Calculated properties

Crystal  Symmetry  Case  Functional  Remark  ΔE relative to P63/m [meV atom⁻¹]
gamma-Ge3N4  Fd-3m  -  revTPSS  doubtful: it includes the strain energy of another functional's geometry  -9.46
beta-Si3N4  P63/m  started as P63  GGA-PBE  -  0.00
beta-Sn3N4  P63/m  started as P63  GGA-PBEsol  -  0.00